[r2SCAN meta-GGA] Cl_O defect in amorphous In₂O₃, charge +1, as a chloride ion, with Cl bonded to In at 2.49 Å, In at 2.57 Å, In at 2.64 Å (remark: a learned potential made the glass; a lower form of another sort isn't counted): harmonic wavenumber of the highest localised defect vibration (host immobilised) = 300 1/cm, q_Bader of that Cl = -0.66 e